{"formula": "Sc₆PtSe₂", "sg": "P6̄2m", "case": "neutral interstitial selenium (Seᵢ), vs. pure elements, 27 atoms/cell", "xc": "GAM", "remark": "doubtful: it includes the strain energy of another functional's geometry", "formation energy [eV]": 1.97}
{"formula": "HfZr₂Pd₄As₄", "sg": "P1", "case": "neutral interstitial zirconium (Zrᵢ), vs. pure elements, 33 atoms/cell", "xc": "r2SCAN+SOC", "remark": "doubtful: it includes the strain energy of another functional's geometry", "formation energy [eV]": -1.63}
{"formula": "Sn₄Ge₂S₃Te₃", "sg": "Pm", "case": "neutral hydrogen interstitial (Hᵢ), vs. pure elements, 24 atoms/cell", "xc": "BLYP", "remark": "doubtful: it includes the strain energy of another functional's geometry", "formation energy [eV]": 1.45}
{"formula": "La2PdCu3As4", "sg": "P-4m2", "case": "neutral O interstitial, 30-atom cell, from the pure elements", "xc": "r²SCAN", "formation energy [eV]": -2.02}